First-principles data

LaY4Ta2O12 (Cm) by WC (remark: doubtful: it includes the strain energy of another functional's geometry) -> energy relative to the composition-weighted average of La5Ta2O12 and Y5Ta2O12 in their C2/m forms 16.03 meV atom⁻¹
La3Y2Ta2O12 (Cm) by r2SCAN+D3(BJ)-ATM -> energy relative to the composition-weighted average of La5Ta2O12 and Y5Ta2O12 in their C2/m forms 25.80 meV atom⁻¹